First-principles data

compound; symmetry; theory; theoretical band-gap energy [eV]
Li2AlTaO5; P4/nmm; HSE06; 5.9
LiTiReO6; No. 149; HSE06; 3.4
Mo3S4Br4; No. 160; HSE06; 2.2
NaLiCr2F6; No. 7; r²SCAN; 1.6